With r²SCAN, we obtain for S₃ScY (Cmcm) a conduction-band effective mass of 0.60 mₑ.
With PBEsol, we obtain for a neutral In-on-Au antisite (In(Au)) (11-fold site) in Au₂CoInPd (P3m1) (cell size N_atoms = 30) an average DOS within approximately ±0.4 eV of the Fermi level of 0.943 states/eV per atom, a degree of spin polarisation around E_F of -0.32 %, a total spin magnetic moment of the cell of 0.422 Bohr magnetons and a highest spin moment of any atom of 1.889 Bohr magnetons.
With r²SCAN, we obtain for the (10-10) surface of Ti2Ni3Cu3 (R32) (7.8 Å film) a mean nearest-neighbour (NN) spacing of 2.385 Å, a z_max − z_min of the slab's atomic positions of 6.408 Å and a shortest nearest-neighbor distance of 2.336 Å.
With LDA, we obtain for chalcopyrite zinc tin antimonide an atomic volume of 30 A^3/atom.
With r²SCAN, we obtain for a neutral H interstitial defect (Hᵢ) in SiSn (Fmmm) (Sn-rich limit, 32-atom supercell) an E_form of 0.6 eV.
With HSE06, we obtain for BeHg3Te4 (I-42m) an a-axis lattice constant of 6.324 Å, a c-axis lattice parameter of 12.59 Å, a density of 7.393 g/cc, a mean nearest-neighbour (NN) spacing of 2.602 Å and a shortest nearest-neighbor distance of 2.460 Å.
With PET-OMat-S (machine-learned potential), we obtain for a neutral N interstitial in In3GaAl3N7 (Cm) (42-atom cell, from the pure elements) an E_form of 3.4 eV.
Calculations on the (110) surface of TiMnIrZn (F-43m) (4.2 Å film) with PBEsol (remark: doubtful) yield an average DOS within approximately ±0.2 eV of the Fermi level of 0.779 states/eV per atom, a degree of spin polarisation around E_F of -38.67 % and a highest spin moment of any atom of 3.061 Bohr magnetons.
With r²SCAN, we obtain for neutral interstitial Pd (Pdᵢ) in Pd₃S₈ (R3̄) (cell size N_atoms = 33) a displacement d_max of the most displaced host atom of 0.059 Å.
With PBEsol, we obtain for Ni-site Fe (Fe(Ni)) in MoNi₂ (P6/mmm) (1 of 24 replaced) an average DOS within approximately ±0.4 eV of the Fermi level of 1.015 states/eV per atom, a degree of spin polarisation around E_F of -11.21 %, a total spin magnetic moment of the cell of 3.979 Bohr magnetons and a highest spin moment of any atom of 2.459 Bohr magnetons.
Calculations on GdHg (110) (Pm3̄m) (t_film = 7.8 Å) with PBEsol yield a mean nearest-neighbour (NN) spacing of 3.161 Å, a z_max − z_min of the slab's atomic positions of 5.179 Å and a shortest nearest-neighbor distance of 3.142 Å.
Calculations on MgSn₃ (I4/mmm) with BEEF-vdW yield an average DOS within approximately ±0.4 eV of the Fermi level of 0.533 states/eV per atom.
With HISS, we obtain for a (0001) film of MnNi₉Pt₂ (parent-cubic {111} orientation, thickness of about 12 Å, with replacement of the outermost nickel by iron) an average DOS within approximately ±0.2 eV of the Fermi level of 0.172 states/eV per atom, a degree of spin polarisation around E_F of 1.56 % and a highest spin moment of any atom of 4.098 Bohr magnetons.
With r²SCAN, we obtain for Au₂SnSrZn (100) (I4̄m2) (t_film = 6.6 Å) an E_vac − E_F of 3.8 eV.
Calculations on InSbSn₂Te₅ (Cmc2₁) with r²SCAN+rVV10 yield a directionally averaged hole effective mass (harmonic mean) of 0.336 mₑ.
With AM05, we obtain for MgPtTe (F-43m) an average DOS within approximately ±0.4 eV of the Fermi level of 0.181 states/eV per atom.